Simulation summary

Calculations on orthorhombic CsGeH$_3$ [Pnma, #62] with DFT-r2SCAN yield a computed E$_g$ of 2.97 eV.